| Formula | Case | Method | Remark | Result |
|---|---|---|---|---|
| otherwise H-saturated Si(001)(2×1) | reaction NH3(g) → NH2* + H* (dissociative adsorption; NH2 goes to the Si atom and H to the Ge atom) at the two atoms of one dimer (bare Si and bare Ge), 2.36 nm² supercell | transition-state theory on r²SCAN+rVV10 | this method missed its lab check on barriers | log10 of the reaction rate per free site in s⁻¹ from the gas at 1 Torr and 800 °C 4.9; log10 of the reaction rate per free site in s⁻¹ from the gas at 1 Torr and 1000 °C 4.5; common logarithm of the rate constant in s⁻¹ for the adsorbed reactant to cross the barrier at 400 °C 6.8; common logarithm of the rate constant in s⁻¹ for the adsorbed reactant to cross the barrier at 600 °C 8.2; common logarithm of the rate constant in s⁻¹ for the adsorbed reactant to cross the barrier at 800 °C 9.1; common logarithm of the rate constant in s⁻¹ for the adsorbed reactant to cross the barrier at 1000 °C 9.7 |
| Si(111), with one H on each top Si atom | etch step (*Si)3SiF + HCl(g) → (*Si)2SiClF + *SiH (HCl breaking the Si-Si back bond), 1.15 nm² cell | transition-state theory on RPBE//r²SCAN+rVV10 | r2SCAN+rVV10 missed its lab check on barriers | log10 of the reaction rate per free site (s⁻¹) from the gas at 1 Torr and 25 °C -31.2; log10 of the reaction rate per free site (s⁻¹) from the gas at 1 Torr and 250 °C -16.5; log10 of the reaction rate per free site (s⁻¹) from the gas at 1 Torr and 600 °C -8.6 |
| α-cristobalite SiO2(101) with 4.9 single silanols per nm² | reaction O-HfCl3* + iPrOH → O-HfCl2(OiPr)* + HCl (co-reactant's ligand exchange; following O-H* + HfCl4 → O-HfCl3* + HCl; the grafted Hf is bonded to one O and one OH of the surface), 1.63 nm² cell | transition-state theory on RPBE//r²SCAN+rVV10 | r2SCAN+rVV10 missed its lab check on barriers; the products lie above the transition state | log10 of the reaction rate per free site in s⁻¹ from the gas at 1 Torr and 200 °C -4.6; log10 of the reaction rate per free site in s⁻¹ from the gas at 1 Torr and 300 °C -3.7; log10 of the reaction rate per free site in s⁻¹ from the gas at 1 Torr and 400 °C -3.1; common logarithm of the rate constant in s⁻¹ for the adsorbed reactant to cross the barrier at 100 °C 4.2; common logarithm of the rate constant in s⁻¹ for the adsorbed reactant to cross the barrier at 200 °C 6.1; common logarithm of the rate constant in s⁻¹ for the adsorbed reactant to cross the barrier at 300 °C 7.3 |